First-principles data

delafossite CuAlO2 (R-3m, no. 166), Fe incorporated on the Al sublattice (Fe_Al), 1 in 16 by DD-r2SCANH (remark: doubtful) -> calculated largest energy gap near the Fermi level 2.726 eV